Calculated properties

ωB97M-V//ωB97X-D3(BJ) predicts that the gas-phase ion-pair formation e⁻ + Htriaz → (CH3)2CHNNNH⁻ + iPr⁺ + e⁻ (parent molecule: 1,3-diisopropyltriazene) (remark: not checked against measurements) has a thermochemical threshold Eth(0 K) of 8.66 eV.

ωB97M-V/SMD//B3LYP-D4 predicts that the third transition state in the aqueous cleavage of the Si-O bond of Si(OSiH3)2F-OSiH3 (a cluster model of SiO2) by HF with acetic acid (3 further explicit waters, etchant at 1 mol/L, its parts already together, associative path; at this point: Si-O breaks) has a Wiberg bond index of the Si–O bond to the leaving group of 0.20, an IAO charge on the central Si atom of 2.00 e and an IAO charge on the leaving O of -0.87 e.

r2SCAN+rVV10 predicts that the etch step (*Si)GeHCl2 + HCl(g) → *SiH + GeHCl3(g) (HCl breaking the last Ge-Si back bond) on Si(111), with one H on each top Si atom (1.15 nm² cell) has a zero-point energy term ΔZPE in the reaction barrier from the adsorbed state of -0.07 eV, a zero-point energy correction to the TS energy with respect to the isolated reactants of -0.04 eV, a zero-point energy correction to the adsorption energy prior to reaction of 0.03 eV and a zero-point energy correction to the reaction energy from separated reactants to separated products of 0.05 eV.

r2SCAN+rVV10 predicts that a top Mg atom (originally bonded to 5 Cl) carrying 2 NMe3 on (10-14) MgCl2 surface (1.56 nm² supercell) (remark: a state may be metastable) has a Bader charge on Mg of 1.73 e, a Σq_Bader over the ligands of -0.02 e, an outward displacement of the Mg atom of 1.52 angstrom, a shortest magnesium–surface bond length of 2.46 angstrom and a number of unbroken bonds between the Mg atom and the surface of 3.

HSE06 on r2SCAN geometries predicts that an O atom (bonded to 3 In and 1 Zn; 3.60 Å from the defect) at interstitial H (charge -1; as H on metal; nearest metals Zn at 1.6 Å, Zn at 1.7 Å, In at 2.9 Å, In at 3.1 Å and Zn at 3.3 Å) in a-In–Ga–Zn–O with cation ratio In:Ga:Zn = 2:1:3 (remark: such values missed their lab check; a learned potential made the glass; usually not the lowest form at this charge) has a ¹⁷O quadrupole coupling C_Q (eQV_zz/h) of 3.39 MHz.

r2SCAN+rVV10//rev-vdW-DF2 gives RhCl(PF3)2(a) → RhCl(PF3)(a) + PF3(a) on silicon-precovered rhodium (111) at 10.2 Si nm⁻² (1.57 nm² cell) (remark: the same calculation in rev-vdW-DF2 missed its lab check on clean surfaces' barriers; an adsorbed state may be short-lived; it may split as it lands; the surface itself rearranges; only an estimate, as no saddle converged; the slab's lower magnetic state isn't used) an activation energy from the adsorbed reactant of 0.58 eV.

scalar-relativistic ωB97M-V predicts that a pair of neutral V and Te atoms in vacuum (spin treatment: unrestricted, state: lowest found) (remark: unlike r2SCAN's) has an excess of α over β electrons at an interatomic distance of 1.4 Å of 3.

r2SCAN+rVV10 gives an Cu adatom at a close-packed step on Cu(100) with Ti at alternate step-edge sites (remark: this method missed its lab check on metal adatoms; the added element's arrangement is assumed) an adsorption energy at the step foot, relative to the free atom (negative = bound) of -4.032 eV.

transition-state theory on r2SCAN+rVV10 gives H2O adsorbed on a full inhibitor layer of acetylacetone (enol) (bound by Hacac + OH* → C5H7O2* + H2O; 2.8 per nm²) on wurtzite CoO(0001) with 5.7 bridging OH per nm² (a model of cobalt's native oxide) (1.40 nm² cell, gas at 10 Pa) (remark: this method missed its lab check on layers' densities and losses; includes a rearrangement of the surface) a log10 of the equilibrium fractional coverage of the molecular (non-dissociated) precursor state at 250 °C, ignoring its reactions of -2.9.

rev-vdW-DF2 gives manganese atom replacing tungsten next to a missing sulfur atom in a free-standing 2H-WS2 monolayer (remark: such values missed their lab check) a (2-/-) charge transition level above the VBM of 2.68 eV, a (2-/-) charge transition level below the CBM of -0.82 eV and an ε(-1/-2) vs. vacuum of -3.25 eV.

DFT-r2SCAN gives interstitial O2 in a-InGaZnO with In:Ga:Zn = 5:1:6 (site: beside a void, form at q = 0: triplet O2, metal bonds: none on either O) (remark: a learned potential made the glass; not checked against measurements, and a related check on crystals missed; one site in one model; includes a lasting rearrangement of the glass) a (2-/0) charge transition level below the CBM of 0.39 eV and a (2-/-) charge transition level below the CBM of 0.34 eV.

transition-state theory on r2SCAN+rVV10 predicts that the reaction O-H* + MoOF4 → O-MoOF3* + HF on amorphous WO3, OH coverage 4.1 nm⁻² (native WOx model) (1.46 nm² surface unit cell, gas-phase pressure of 10 Pa) (remark: this method missed its lab check on sticking probabilities; an unconfirmed saddle; an upper limit; one patch of a glass that a learned potential made; with estimated vibrations) has a log10 of the net turnover frequency in s⁻¹ at 150 °C, neglecting competing reactions of 4.1, a log10 of the net turnover frequency in s⁻¹ at 250 °C, neglecting competing reactions of 3.9, a log10 of the net turnover frequency in s⁻¹ at 350 °C, neglecting competing reactions of 3.7 and a log10 of the net turnover frequency in s⁻¹ at 450 °C, neglecting competing reactions of 3.5.